[r2SCAN+rVV10] Sr2Cu3Al6 (P31m, #157), neutral V_Cu defect, 33-atom simulation cell: mean density of states in a window of roughly ±0.4 eV centred on EF = 0.409 states/eV per atom
[GGA-PBEsol] CsCl-type ScZn, (1 1 0) facet, t_film = 14.0 Å: work function = 3.9 eV